DFT results

* gas-phase dissociation Si(GeH3)(NMe2)3 → Si(GeH3)(NMe2)2 + NMe2: ωB97M-V//ωB97X-D3(BJ) (remark: not checked against measurements) BDE at 0 K 4.05 eV
* a free-standing (111) film of 5 cation layers cut from rhombohedral (R3) HfO2, indexed on a 5.1 × 5.1 × 5.1 Å cell, with 1 HF taken up on each face per 44 Å² cell, faces named by its polarization as cut: r2SCAN+rVV10 (remark: not checked against measurements; the film left that phase as it relaxed, and what it became depends on the search) excess stress per surface in the direction of the 7.13 Å cell edge (positive values tensile) 1.96 N/m, excess stress per surface transverse to the 7.13 Å cell edge (positive values tensile) 2.06 N/m, magnitude of the shear component of the excess stress per face along the 7.13 Å axis 1.07 N/m
* MFM capacitor at V = 0 (film: Pca21 Hf0.5Zr0.5O2 (001), both electrodes: TaN (111) with Ta termination), 8 cation planes thick, ordered alloy, rock-salt TaN strained to fit the film, abrupt single-domain model, polarization counted from cubic fluorite, with 1/2 O removed and 1/2 F added for each outermost cation at its top interface, at the bottom electrode: r2SCAN+rVV10 (remark: this method missed its lab check; an electrode reconstructed; includes any change in the interface's bonding) change in electron barrier height on polarisation reversal (pointing away from the electrode minus towards it) -0.91 eV, screening length λ_eff -0.065 angstrom
* zincite (ZnO), Cu_Zn-S_O complex, charge +1, spin 1, about Cs symmetry, nucleus: Cu with 3 O at 1.88 to 1.90 Å and 1 S at 2.24 Å, part of the defect and with the most spin: HSE06 spin density integrated over the atom's Voronoi cell 0.895 electrons, spin-up minus spin-down s occupation in the atom's PAW sphere -0.007 electrons, net p-electron spin within the atom's projector augmented-wave sphere 0.017 electrons, d contribution to the site's PAW-sphere spin magnetisation 0.864 electrons
* pristine GaN(10-10), ordered monolayer of the phosphonic acid C11H25O4P (R-PO(OH)2 → RPO3H* + H*, R = 11-hydroxyundecyl, H* on a surface anion), areal density 3.04 nm⁻², 1-molecule supercell: r2SCAN+rVV10 on rev-vdW-DF2 geometries (remark: this kind of calculation missed its lab check; such changes were mostly too negative; protons moved, so the layer isn't quite the equation's product) work function shift relative to the uncoated surface, from the vacuum potential step in the absence of band bending 0.70 eV
* a shorted capacitor of wurtzite Al0.67Sc0.33N (0001) between Pt(111) electrodes, 8 cation planes thick, ordered alloy with zigzag chains of the rarer cation, fcc Pt strained to fit the film, single domain, with 1/3 F added for each outermost cation at its top interface, at the bottom electrode: r2SCAN+rVV10 (remark: this method missed its lab check; an interface reacted; includes any change in the interface's bonding) change in electron barrier height on polarisation reversal (pointing away from the electrode minus towards it) -0.46 eV, screening length λ_eff -0.020 angstrom
* a shorted capacitor of polar (Pca21) ZrO2 (001) between RuAl(110) electrodes, 8 cation planes thick, CsCl-type RuAl strained to fit the film, abrupt single-domain model, polarization counted from cubic fluorite, polarized from bottom to top, with one O moved from the film's outermost layer into the electrode at the top interface, one per 80 Å², neutral cell: r2SCAN+rVV10 (remark: not checked against measurements) Bader electron transfer from the defect to the bottom electrode atoms 0.00, net electrons gained by the top electrode's host atoms from the defect (QTAIM) -0.74, Bader charge of the shifted O atom -1.41 e, depth of the moved O inside the electrode, from its first metal plane 1.38 angstrom
* baddeleyite (ZrO2), Ga_Zr, charge +1, spin 1, about C1 symmetry, nucleus: O with 2 Zr at 2.06 to 2.11 Å and 1 O at 2.32 Å, 3.04 Å from the atom with the most spin: DD-PBE0 on HSE06 geometries (remark: a lower, rearranged state exists) isotropic ¹⁷O HFCC -20.4 MHz, A_dip(¹⁷O) (A∥ = A_iso + 2A_dip) -52.4 MHz, e²qQ/h for ¹⁷O -11.9 MHz, spin density integrated over the atom's Voronoi cell 0.676 electrons
* α-quartz SiO2(0001) with 9.7 F per nm², after replacing 0.7 O per nm² by 2 F each, removal of one surface atom as SiF4(g), 1.44 nm² cell: r2SCAN+rVV10 (remark: not checked against measurements; an upper bound) minimum removal energy over the sites sampled, any ligands coming from the surface 2.93 eV
* second transition state in the aqueous oxidation of the Si-H bond of SiH2(NH2)-H (a cluster model of hydrogen-rich nitride or polysilazane) by H2O2, 3 further explicit waters, etchant at 1 mol/L, multistep oxidation; at this point: H-O forms, Si-H breaks and O-O breaks: ωB97M-V/SMD//B3LYP-D4 (remark: probably too high, as this functional overestimates saddles with a long O-O bond) Wiberg bond index of the Si–H bond to the leaving group 0.55, q_IAO(central Si) 1.09 e, IAO charge q(H) of the leaving atom -0.13 e
* amorphous Ga2O3, Ga atom (bonded to 5 O; 3.89 Å from the defect) at interstitial H (charge +1; as a hydroxyl; nearest metals Ga at 2.4 Å, Ga at 2.5 Å, Ga at 3.0 Å, Ga at 3.1 Å and Ga at 3.2 Å): r2SCAN (remark: not checked against measurements; a learned potential made the glass; without the cell's charged background, about 0.2 eV higher per unit of positive charge; with the core hole its sign may differ) initial-state gallium 1s core-electron binding energy minus its mean value in the film without defects -0.01 eV, initial-state ΔBE(Ga 1s) vs. the same atom without the defect 0.13 eV
* GeO2/Ge(001) stack, interstitial H (charge +1; 3.8 Å into the amorphous GeO2 from the interface; nearest its centre are H at 0.0 Å, O at 1.0 Å and O at 1.8 Å) in a stack: PBEsol on HSE06 geometries (remark: atoms' shifts narrowly missed their lab check; one small model of the interface) initial-state O 1s binding energy shift due to the defect, for a single atom 2.8 Å from the defect centre 0.78 eV, initial-state O 1s binding energy shift due to the defect, for a single atom 3.0 Å from the defect centre 0.47 eV, initial-state O 1s binding energy shift due to the defect, for a single atom 3.3 Å from the defect centre 0.90 eV, initial-state Ge 2p binding energy shift due to the defect, for a single atom 3.4 Å from the defect centre 0.47 eV, defect-induced O 1s core-level binding energy shift (initial-state approximation, single atom at 3.5 Å from the defect centre, lower-valued of 2 groups there) 0.49 eV, defect-induced initial-state O 1s binding-energy shift averaged over 2 atoms 3.5 Å from the defect center (higher-valued of 2 site types at that distance) 0.89 eV
* amorphous ternary oxide containing gallium and zinc in a mole ratio of 2 to 1, O atom (neighbours Ga at 1.86 Å (which has 5 O), Ga at 1.90 Å (5 O), Zn at 2.00 Å (5 O)), no defects, quench #1, broadening = 1 eV, energy calibrated to expt. ZnO peak: r2SCAN with a full core hole (remark: such values missed their lab check; a learned potential made the glass) O K-edge XANES onset energy at σ = 0.25 Mb 532.35 eV, O K-edge XAS intensity-weighted average energy (IWAE, 528–548 eV) 538.69 eV, energy position of peak 1 of 2 in the O K-edge X-ray absorption near-edge structure 534.3 eV, O K-edge absorption peak energy (2nd of 2 peaks) 538.7 eV
* amorphous InGaZnO4 cooled from the melt at 270 K/ps, O atom (bonded to 1 Ga and 3 Zn; 3.16 Å from the defect) at interstitial H (charge +1; as a hydroxyl; nearest metals Zn at 2.3 Å, Zn at 2.6 Å, In at 2.7 Å, Ga at 2.7 Å and Zn at 2.7 Å): r2SCAN (remark: not checked against measurements; a learned potential made the glass; without the cell's charged background, about 0.2 eV higher per unit of positive charge; with the core hole its sign may differ) initial-state oxygen 1s core-electron binding energy minus its mean value in the film without defects 0.58 eV, initial-state ΔBE(O 1s) vs. the same atom without the defect 0.40 eV
* Σ99 (771)[1-10] symmetric tilt grain boundary in rock-salt MgO: HSE06 (remark: not checked against measurements; a lower structure may exist; may depend on the cell's size) grain boundary energy 1.735 J/m^2
* In-Ga-Zn oxide (amorphous, 1:3:6 metal atomic ratio), Ga atom (neighbours O at 1.80, 1.82, 1.85 and 1.90 Å; nearest metal Zn at 3.13 Å; 6.89 Å from the defect) at an O vacancy holding one H (charge 0; as H on metal; the missing O was bonded to 4 Zn; nearest metals Zn at 1.8 Å, Zn at 2.2 Å, Zn at 2.8 Å, Zn at 2.9 Å and In at 3.4 Å): LAK on r2SCAN geometries (remark: a learned potential made the glass; it may ionize in a larger cell; this form is never the stable one in HSE06) s-like net spin within the atom's PAW radius 0.006 electrons, α minus β p-electron population in the atom's PAW sphere 0.007 electrons, net spin of d character in the atom's projector augmented-wave sphere 0.001 electrons
* 4H-SiC [P63mc, hexagonal], Al_Si-Al_Si complex, 4H polytype, charge -1, spin 1/2, on the hexagonal site of Si and the hexagonal site of Si, about Cs symmetry, nucleus: Al with 4 C at 1.96 to 2.01 Å, part of the defect, 2.0 Å from the atom with the most spin, mean of 2 alike: r2SCAN on HSE06 geometries (remark: the isotropic part lacks core polarization) isotropic hyperfine parameter a for ²⁷Al -21.6 MHz, ²⁷Al anisotropic hyperfine constant b (A∥ = a + 2b) 7.52 MHz
* the aqueous cleavage of the P-O bond of PO(OH)2-OPO(OH)2 (a cluster model of phosphosilicate glass) by H3PO4, 3 further explicit waters, etchant at 1 mol/L, a second alternative to the lowest path found, dissociative path: PBE0-D3(BJ)/SMD//B3LYP-D4 (remark: this method missed its lab check; rough, as a constrained structure stands in for a saddle) Gibbs free energy barrier at 25 °C (largest rise from the reactants or any preceding minimum) 125.8 kJ/mol
* amorphous ternary oxide containing indium and gallium in a mole ratio of 1 to 2, In atom (neighbours O at 2.05, 2.09, 2.11 and 2.11 Å; nearest metal Ga at 3.18 Å; 4.82 Å from the defect) at an O vacancy holding one H (charge 0; as H on metal; the missing O was bonded to 1 In and 2 Ga; nearest metals Ga at 1.8 Å, In at 2.2 Å, Ga at 2.3 Å, Ga at 3.3 Å and Ga at 3.7 Å): r2SCAN (remark: a learned potential made the glass; this form is never the stable one in HSE06) s-like net spin within the atom's PAW radius 0.003 electrons, α minus β p-electron population in the atom's PAW sphere 0.006 electrons, net spin of d character in the atom's projector augmented-wave sphere 0.007 electrons
* wurtzite ZnO alloyed with Mn at 4.17% of the cation sites, fully relaxed, one Zn46Mn2O48 SQS, lowest unconstrained polarization switching pathway found for 48 f.u.: PBEsol (remark: not checked against measurements) polarization switching barrier 57.1 meV per formula unit
* a-SnO2, reaction Sn-O + HBr → Sn-Br + H-O of one molecule with one Sn-O bond, FS of the reaction at a single 2.23 Å bond chosen for low E_TS, 6 O around the attacked Sn and 3 Sn around the leaving O, its other bonds at 99° and 147° to this one: r2SCAN+rVV10 (remark: a learned potential made the glass; other bonds change too; the molecule splits at another bond first) q_Bader(attacked Sn) 2.46 e, Bader effective charge of the departing O atom -1.31 e, net atomic charge of the molecule's Br from Bader analysis -0.48 e, net atomic charge of the transferred H from Bader analysis 0.65 e
* amorphous In-Zn oxide (In:Zn = 1:5), O atom (bonded to 1 In and 3 Zn; to 1 In and 4 Zn without the defect; 3.05 Å from the defect) at interstitial H (charge -1; as H on metal; nearest metals Zn at 1.6 Å, Zn at 1.8 Å, Zn at 2.2 Å, Zn at 3.3 Å and Zn at 3.3 Å): HSE06 on r2SCAN geometries (remark: such values missed their lab check; a learned potential made the glass; usually not the lowest form at this charge; includes a lasting rearrangement of the glass; the sign means little, as η is near 1) ¹⁷O NMR quadrupolar coupling parameter C_Q -1.62 MHz
* an As vacancy with added 2 F near the interface of Al2O3 on As-terminated GaAs(001), 0.7 Å into the GaAs from interface 1, the upper As-terminated (001) face of GaAs against Al2O3: r2SCAN (remark: one site in one model; includes a wider rearrangement of the stack; the defect moves or rebonds away from this site; not checked against measurements) binding energy (positive if bound) relative to 2 separate atoms of interstitial F 8.9 Å into the GaAs (Fermi level at mid-gap of GaAs) 6.07 eV, binding energy (positive if bound) relative to 2 separate atoms of interstitial F 8.9 Å into the GaAs (Fermi level at the CBM of GaAs) 4.71 eV
* monolayer penta-PdS2 (free-standing) containing Se_S: HSE06 (remark: a hybrid suits the metal reservoir poorly; not checked against measurements) E_f^0 referenced to solid selenium and α-sulfur 0.05 eV
* CH2C(C)CH adsorbed on Al-terminated RuAl(100) precovered with 1.9 tmm per nm², 1.07 nm² cell, tmm: trimethylenemethane: RPBE//rev-vdW-DF2 (remark: the same calculation in rev-vdW-DF2 missed its lab check on clean surfaces) shift in adsorption energy vs. the clean surface (positive if weaker) 0.13 eV
* 2H-AlN, Tc_Al, overall spin moment 5 μB when the defect charge is -1, 4 μB when it is -2: HSE06 (remark: such values missed their lab check) lattice relaxation energy in charge state -1, starting from the relaxed structure of charge state -2 0.84 eV, Huang–Rhys factor in charge state -1, starting from the geometry of charge state -2 27, accepting-mode phonon energy ħΩ for charge state -1, along the -1/-2 configuration coordinate 26 meV, lattice relaxation energy in charge state -2, starting from the relaxed structure of charge state -1 0.66 eV, Huang–Rhys factor in charge state -2, starting from the geometry of charge state -1 20, accepting-mode phonon energy ħΩ for charge state -2, along the -1/-2 configuration coordinate 25 meV
* α-Al2O3 [R-3c], Ca on Al's site next to Ge on Al's site, charge -1, spin 1/2, about C3 symmetry, nucleus: Ca with 6 O at 2.07 to 2.29 Å, part of the defect, 2.88 Å from the atom with the most spin: r2SCAN on HSE06 geometries (remark: this charge is never the stable one; the isotropic part lacks core polarization) isotropic ⁴³Ca hyperfine coupling a 0.81 MHz, anisotropic ⁴³Ca hyperfine constant b (A∥ = a + 2b) -0.10 MHz
* amorphous In-Ga-Zn oxide (In:Ga:Zn = 2:3:1), O atom (bonded to 1 In and 2 Ga; to 2 In and 1 Ga without the defect; 3.00 Å from the defect) at an O vacancy holding two H (charge 0; as two H on metals; the missing O was bonded to 1 In, 2 Ga and 1 Zn; nearest metals Ga at 2.0 Å, Ga at 2.2 Å, In at 2.3 Å, Zn at 2.8 Å and Ga at 3.4 Å): LAK on r2SCAN geometries (remark: such values missed their lab check; a learned potential made the glass) ¹⁷O NMR quadrupolar coupling parameter C_Q -3.44 MHz
* the aqueous cleavage of the Si-F bond of Si(OH)3-F by water, 4 further explicit waters, in pure water, associative path: ωB97M-V/C-PCM//B3LYP-D4 (remark: this method missed its lab check) free energy of the pre-reaction complex with respect to the isolated reactants at 25 °C 10.1 kJ/mol, ΔG_TS1 relative to the sum of the isolated reactants (Si–O bond making, T = 25 °C) 43.3 kJ/mol, G(first intermediate, adduct) − G(separated reactants) at 25 °C 33.4 kJ/mol, ΔG(separated reactants → adduct Int2) at 25 °C 54.1 kJ/mol, Gibbs free energy change from the isolated reactants to transition state 3 (silicon–fluorine bond scission) at 25 °C 83.9 kJ/mol, G_rel of the product complex (25 °C, reference: infinitely separated reactants) 35.7 kJ/mol
* amorphous In2O3, O atom (bonded to 4 In at 2.09 to 2.35 Å), sample 6, generated by quenching, no defect introduced: r2SCAN (remark: such values missed their lab check; a learned potential made the glass) ¹⁷O NMR quadrupolar coupling parameter C_Q -1.80 MHz, quadrupolar asymmetry parameter η_Q 0.89
* cubic ZnS, Cl_S, charge +1, atom: Zn with 3 S at 2.28 to 2.29 Å and 1 Cl at 2.57 Å, 2.6 Å from the defect: PBEsol ΔSCF on r2SCAN geometries (remark: such values missed their lab check, which had only other elements) Zn 2p BE shift vs. pristine crystal 0.72 eV
* In-Ga-Zn oxide (amorphous, 3:2:1 metal atomic ratio), 11 O atoms (those within 4 Å of the defect) at an O vacancy (charge 0; the missing O was bonded to 1 In, 1 Ga and 2 Zn; nearest metals In at 1.7 Å, Zn at 1.9 Å, Zn at 2.2 Å, Ga at 2.6 Å and In at 3.6 Å): r2SCAN (remark: not checked against measurements; a learned potential made the glass; includes a lasting rearrangement of the glass) mean initial-state O 1s core-level shift (CLS) in binding energy vs. the same atoms without the defect 0.00 eV